Calculations on a C atom (bonded to 2 H, N and C; one of 4 alike) of intact adsorbed SiH2(NEt2)2 on bare, unpassivated (0001) surface of the α polymorph of Al2O3 (adsorbate coverage of 0.73 per nm²) with r2SCAN+rVV10 (remark: partly dissociated, with a bond stretched by over 18%) yield a d_min(C–H) of 1.09 Å, a C-H bond length (max) of 1.10 Å, a C–N bond length of 1.49 Å, a carbon–carbon bond length of 1.52 Å and a perpendicular height above the outermost heavy atom of the adsorbate-free substrate of 2.8 Å.
Calculations on a free-standing (110) film of 8 cation layers cut from monoclinic (P21/c) HfO2 (2×1 cell, bare) with r2SCAN+rVV10 (remark: not checked against measurements) yield a surface formation energy (mean of both faces) of 1.9 J/m2, a total energy relative to the bulk m-phase (P21/c) of 561.5 meV per cation and an abs. face-to-face vacuum-level offset of 0.00 eV.